| compound | theory | nearest surface N distance from adsorbate Mo [Å] | shortest Mo(adsorbate)–Mo(surface) bond length [Å] | nearest surface Mo distance from adsorbate N [Å] | largest Mo-C bond length inside the adsorbate [Å] | maximum C–C bond distance in the adsorbate [Å] | intra-adsorbate Mo–N bond length [Å] |
|---|---|---|---|---|---|---|---|
| MoCp(NH) adsorbed on Mo/N-terminated β-Mo2N(001) | rev-vdW-DF2 | 2.03 | 2.69 | 2.14 | 2.35 | 1.43 | 2.06 |